Calculations on Fe-doped tetragonal (P42/nmc) HfO₂ with Fe on 12.5% of cation sites and compensating vacancies on 3.12% of O sites (fully relaxed, single Hf₂₈Fe₄O₆₂ SQS) with r²SCAN+rVV10 (remark: the tetragonal cell is distorted, and is tetragonal only on average) yield a Z*(Fe), mean of 3.50 e, a Z*(Hf), mean of 5.24 e and a Z*(O), mean of -2.59 e.